LC-ωPBE-D3(BJ)/SMD//B3LYP-D4 predicts that the aqueous oxidation of the Si-Si bond of SiH(SiH3)2-SiH3 (a cluster model of silicon) by peracetic acid with HF (3 extra waters included explicitly, relative to the preassociated etchant at 1 M, single-step oxidation path) (remark: this method missed its lab check; the change with temperature is unreliable) has a log10 of the Eyring rate per bond in s⁻¹ (80 °C, 1 mol/L of preassociated etchant) of -8.8.
rev-vdW-DF2//r2SCAN+rVV10 gives the reaction [C4H7O2]* + Ru(EtCp)2 → EtCp* + [C4H7O2]Ru(EtCp) (Ru(EtCp)2 = bis(ethylcyclopentadienyl)ruthenium) at a full inhibitor layer of butanoic acid (bound by nPrCOOH + OH* → C4H7O2* + H2O; 0.7 per nm²) on model SiOCH: methylated a-SiO2, 2.8 Si-CH3 nm⁻², 1.4 OH nm⁻² (in-plane cell area 1.45 nm²) (remark: not checked against measurements; a higher saddle may lie on the way; from a constrained structure, not a true saddle; one patch of a glass that a learned potential made; the slab may have a lower form) a transition-state energy (relative to the separated reactants) of 2.34 eV and an activation barrier (from the adsorbed state) of 2.96 eV.
LAK on r2SCAN geometries gives an In atom (bonded to 6 O; 3.53 Å from the defect) at an O vacancy holding one H (charge -1; as H on metal; the missing O was bonded to 2 In and 1 Ga; nearest metals In at 1.4 Å, In at 1.9 Å, Ga at 2.2 Å, In at 3.4 Å and In at 3.4 Å) in amorphous indium gallium oxide with an atomic In:Ga ratio of 2:1 (remark: such values missed their lab check, which had only other elements; a learned potential made the glass; metals trap two of the electrons, and in HSE06 such forms are almost never as stable as charge +1) a quadrupole coupling C_Q of ¹¹⁵In of -88 MHz.
r2SCAN+rVV10 gives I on Se's site in free-standing monolayer 2H-MoSe2 (remark: such values missed their lab check) a transition level above valence band (+1/0) of 0.98 eV, a transition level below conduction band (+1/0) of 0.59 eV, a transition level relative to the vacuum level (+1/0) of -4.60 eV, a transition level above valence band (0/-1) of 1.69 eV, a transition level below conduction band (0/-1) of -0.12 eV and a transition level relative to the vacuum level (0/-1) of -3.89 eV.